## α-ThSi2-type LaSi2 (I41/amd), partner: Cu(111), face: (0 0 1)
r²SCAN+rVV10 results
adhesion energy per unit area on Cu(111) calculated with r2SCAN+rVV10: 2.60 J/m²
wetting ratio Wad/2γ with Cu(111) (r²SCAN+rVV10): 0.699
r2SCAN+rVV10 interfacial energy with Cu(111): 0.39 J/m²

## TiTaSi (Fmmm, #69), partner: Cu(111)
r²SCAN+rVV10 results
adhesion energy per unit area on Cu(111) calculated with r2SCAN+rVV10: 4.70 J/m²
wetting ratio Wad/2γ with Cu(111) (r²SCAN+rVV10): 1.262

## Hf3NiSi3 (C2/m)
r²SCAN+rVV10 results
adhesion energy per unit area on Cu(111) calculated with r2SCAN+rVV10: 2.98 J/m²
r2SCAN+rVV10 interfacial energy with Cu(111): 0.99 J/m²
wetting ratio Wad/2γ with Cu(111) (r²SCAN+rVV10): 0.80

## VRh₂ (Pnma, #62)
r²SCAN+rVV10 results
adhesion energy per unit area on Cu(111) calculated with r2SCAN+rVV10: 3.62 J/m²
r2SCAN+rVV10 interfacial energy with Cu(111): 1.20 J/m²
wetting ratio Wad/2γ with Cu(111) (r²SCAN+rVV10): 0.972

## Ti₈ON₃ (C2/m, #12)
r²SCAN+rVV10 results
adhesion energy per unit area on Cu(111) calculated with r2SCAN+rVV10: 2.91 J/m²

## Ir₂ZnSi (P4/mmm, #123)
r²SCAN+rVV10 results
adhesion energy per unit area on Cu(111) calculated with r2SCAN+rVV10: 3.21 J/m²
r2SCAN+rVV10 interfacial energy with Cu(111): 0.57 J/m²
wetting ratio Wad/2γ with Cu(111) (r²SCAN+rVV10): 0.863

## Zr₂Ni₂Si₃ (C2/m, #12), partner: Cu(111)
r²SCAN+rVV10 results
adhesion energy per unit area on Cu(111) calculated with r2SCAN+rVV10: 2.82 J/m²
wetting ratio Wad/2γ with Cu(111) (r²SCAN+rVV10): 0.76
r2SCAN+rVV10 interfacial energy with Cu(111): 0.99 J/m²